According to OFR2, La2AsSb [P4/mmm] (remark: doubtful: it includes the strain energy of another functional's geometry) has a total-energy difference E − E(ordered R-3m) of 30.75 meV/atom.

According to r²SCAN, Pt2Te [P63/mmc] has a lattice parameter along the a axis of 3.909 Å, a lattice constant c of 8.869 Å, a density of 14.65 g cm⁻³ and a mean distance to the closest neighbouring atom of 2.693 Å.

According to MS2, MoMnFeZn [F-43m] (-1.5% biaxial strain in the (001) plane) (remark: doubtful) has a net magnetic moment μ of 1.23 μB/atom.

According to r2SCAN+rVV10, B2NAs [P3m1] has a density of 3.826 g cm⁻³, a mean distance to the closest neighbouring atom of 1.893 Å, a lattice parameter along the a axis of 2.574 Å, a lattice constant c of 25.09 Å and an average first-shell bond length around the As site of 2.374 Å.